ordered MgNi5As1.5P0.5 [C2] (+3% (010) biaxial strain) was studied in WC, where its theoretical E_gap equals 0.00 eV.

Pd2ScSb [Fm-3m] was studied in GW (G₀W₀@PBEsol), where its electronic density of states near the Fermi level (within about 0.2 eV) equals 0.247 states/eV per atom and its ⟨vF⟩ equals 5.829 10⁵ m/s.